DFT results

V3Mo3Ge2 in R32 by r²SCAN+rVV10 → cell volume per atom 14.0 A^3/atom
Fm-3m Ag(110) on R3m BaTiO3(11-20) by r²SCAN+rVV10 → smallest cross-interface atomic separation 2.33 Å, interfacial dipole energy 0.660 eV